Calculated properties

Task: estimate the r2SCAN with HSE06 band edges result for ZrSi2 on Si(110), with segregated B (remark: this method failed its lab check).
Answer: Schottky barrier Φn 0.57 eV and Schottky barrier Φp 0.55 eV

Task: estimate the r2SCAN+rVV10 with HSE06 band edges result for I222 Ag₂BaSnSe₄ (010)/P6₃/mmc CaIn₂P₂ (0001).
Answer: valence band offset of Ag₂BaSnSe₄ with respect to CaIn₂P₂ 0.23 eV and conduction band offset of Ag₂BaSnSe₄ with respect to CaIn₂P₂ -0.04 eV